Computed values

Formula, Space group, System, Functional, Mean P–Al distance (defect P to 4 Al neighbours) [Å], Total spin moment m_spin [μB]
α-Al2O3, R-3c, "P on O's site, charge -1, C2 symmetry", r²SCAN, 2.120, 0